DFT results

When a C atom (in C4F5; bonded to 2 C and F; C-C 1.33 to 1.40 Å, C-F 1.44 Å) of reacted hexafluorobutadiene (split into C4F5 (on Mg and O) and F (on Mg)) on clean (100) surface of MgO (coverage 0.71 per nm²) is calculated with r²SCAN+rVV10 (remark: other products may be lower), the height above the topmost non-hydrogen atom of the adsorbate-free surface is 3.2 Å.

We ran harmonic transition-state theory on r²SCAN+rVV10//rev-vdW-DF2 on the reaction CH3CH2I* → CH2CH2I* + H* on Mo(110) precovered with 2.3 acac per nm² (1.75 nm² cell, acac: acetylacetonate) (remark: the same calculation in rev-vdW-DF2 missed its lab check on clean surfaces' barriers; the layer has a lower arrangement that the search missed; the path may rise further; any barrier to entering the layer is left out; only an estimate, as no saddle converged; may be too fast, as any rise to the separated fragments isn't counted; a reactant or product has no intact minimum; further bonds break past the saddle) and found that its log10 of the reactive uptake coefficient at 300 °C, excluding site blocking by the layer is 0.0.